First-principles data

TiPdAl2 (P4/mmm) by r²SCAN => magnetic moment per atom 0.00 μB per atom
Na₂CuMnCl₆ (P1) by r²SCAN+U => magnetic moment per atom 0.40 μB per atom
TiRhIrCu (Pmmm) by r²SCAN => magnetic moment per atom 0.07 μB per atom
CoRuTe₄ (P2₁/c) by r²SCAN => magnetic moment per atom 0.16 μB per atom
dichromium carbide (Pbcn) by r²SCAN => magnetic moment per atom 0.00 μB per atom
La₃Ag₂ (P4/mmm) by r²SCAN => magnetic moment per atom 0.00 μB per atom
MgTi2O4 (I41/a) by r²SCAN+U => magnetic moment per atom 0.00 μB per atom
VCoRuSn (F4̄3m) by r²SCAN => magnetic moment per atom 0.50 μB per atom
Sc₃MgC (Pmmm) by r²SCAN => magnetic moment per atom 0.00 μB per atom
Sc6InGa (Pm-3) by r²SCAN => magnetic moment per atom 0.00 μB per atom
K₃Ce₃PaSe₈ (R3̄m) by r²SCAN+rVV10 => magnetic moment per atom 0.27 μB per atom
K2LiMnAs2 (Ibam) by r²SCAN+rVV10 => magnetic moment per atom 0.67 μB per atom
Ba₂Pt₃NbO₁₂ (C2) by r²SCAN => magnetic moment per atom 0.17 μB per atom
Ca₄PuH₁₀ (R3̄m) by r²SCAN => magnetic moment per atom 0.40 μB per atom
Sr₂LaCu₂GaO₇ (Ima2) by r²SCAN => magnetic moment per atom 0.00 μB per atom
Sr₂La₆Cu₃TiO₁₆ (Cmmm) by r²SCAN+U => magnetic moment per atom 0.00 μB per atom